Computed values

r²SCAN+rVV10 gives a shorted capacitor of wurtzite Zn0.67Mg0.33O (0001) between Ru(0001) electrodes (8 cation planes thick, ordered alloy with zigzag chains of the rarer cation, hcp Ru strained to fit the film, abrupt single-domain model, at the interface that the polarization points away from) (remark: not checked against measurements) a number of contacts per unit area between film Mg and electrode Ru atoms of 7.3 per nm², a shortest Mg(film)–Ru(electrode) distance of 2.88 angstrom and an avg. contact length, film Mg to electrode Ru of 3.10 angstrom.